compound & case & functional & remark & energy change on reactant adsorption (adsorbed minus separated) [eV] \\
\hline
α-cristobalite SiO2(101) surface with 4.9 single silanol groups/nm² & reaction In-O-H* + InMe3 → In-O-InMe2* + CH4 (next cycle's ligand exchange; following O-H* + InMe3 → O-InMe2* + CH4 and then O-InMe2* + H2O → O-InMe(OH)* + CH4 and then O-InMe(OH)* + H2O → O-In(OH)2* + CH4; the grafted In is bonded to one O and one OH of the surface), cell area 1.63 nm² & r²SCAN+rVV10 & not checked against measurements; the reference surface relaxed to a lower form; the starting fragment isn't quite the equation's & -0.84 \\